First-principles data

NiRuAl3 (space group Cmmm), 1 + 1 superlattice by PET-OMat-S (machine-learned potential) -> volume per atom 13 Å³/atom